DFT results

ordered In0.4Ga0.2Al0.4Sb [I-4m2, tetragonal], (100) surface, film thickness 8.9 Å | r2SCAN | IP: 4.84 eV
O3PdRa2 [Immm, orthorhombic], (001) surface, film thickness 13.5 Å | r2SCAN+D3(BJ)-ATM | IP: 2.06 eV
F6TaTl [R-3m, rhombohedral], (11-20) surface, film thickness 3.9 Å | PBEsol | IP: 8.73 eV
Mo3S2Se4 [Cm], sheet, 2 layers | rVV10 (remark: doubtful) | IP: 4.89 eV
CdSe [Pmmn, orthorhombic], (100) surface, film thickness 8.6 Å | PBEsol | IP: 5.81 eV; vs expt.: CdSe (wurtzite, P63mc): ionisation energy 6.62 eV (photothreshold)
AlIn2NP2 [Imm2, orthorhombic], (010) surface, film thickness 9.8 Å | r2SCAN+D3(BJ) | IP: 4.63 eV
MoO4Zn [P21/c, monoclinic], (010) surface, film thickness 10.2 Å | HSE12 | IP: 9.09 eV
SnAs, sheet | HISS | IP: 5.97 eV